Simulation summary

hybrid DFT (HSE06) predicts that the Y–H complex (Y(Al)–Hᵢ) in AlN (aluminum nitride) (net charge 0, electron spin 1/2, roughly Cs local symmetry) (remark: this charge is never the stable one) has a spin population summed over all Al atoms of 0.06 electrons, a spin population summed over all H atoms of 0.53 electrons, a spin population summed over all N atoms of 0.40 electrons and a spin population summed over all Y atoms of 0.02 electrons.

r2SCAN on HSE06 geometries gives Si on Al's site next to interstitial H in theta-Al2O3 (C2/m) (charge +1, spin 1/2, on the Al site with 4 O at a mean 1.77 Å, about C1 symmetry) (remark: this charge is never the stable one) a spin population summed over all Al atoms of 0.05 electrons, a spin population summed over all H atoms of 0.47 electrons, a spin population summed over all O atoms of 0.43 electrons and a spin population summed over all Si atoms of 0.05 electrons.